First-principles data

crystal & symmetry & functional & largest atomic moment [μB] & magnetisation [T] & size of the spin polarisation at Fermi level [%] & lead of parallel spins over the best other order [meV per magnetic atom] \\
\hline
cubic Y3ZrO & No. 221 & r2SCAN meta-GGA & 1.22 & 0.00 & 0.00 & -121 \\